{"formula": "free-standing (011)-oriented film of polar orthorhombic HfO₂ (Pmn21, 3 cation layers thick)", "case": "indexed on a 3.4 × 5.1 × 3.8 Å cell, bare, faces named by its polarization as cut", "xc": "r2SCAN+rVV10", "remark": "not checked against measurements; the film left that phase as it relaxed, and what it became depends on the search; the k-mesh can miss a band edge", "ionization energy at the positive polar face [eV]": 6.83, "IE of the P⁻ face [eV]": 6.83, "electron affinity (positive polarization face) [eV]": 2.34, "electron affinity of the negative polar surface [eV]": 2.34, "calculated E_g (counting any surface states) [eV]": 4.5}
{"formula": "a free-standing (-111) film of 5 cation layers cut from monoclinic (P21/c) Hf0.5Zr0.5O2", "case": "Hf and Zr in alternate planes, with 4 × (O replaced by 2 F) on each face per 44 Å² cell", "xc": "one-shot HSE06 on r2SCAN+rVV10 orbitals and geometries", "remark": "not checked against measurements; the k-mesh can miss a band edge", "IP (surface with the higher vacuum level) [eV]": 10.69, "E_vac − E_VBM at the surface with the lower E_vac [eV]": 10.64, "E_vac − E_CBM at the surface with the higher vacuum level [eV]": 5.06, "electron affinity (EA) on the lower-vacuum-level side [eV]": 5.01, "calculated E_g (counting any surface states) [eV]": 5.6}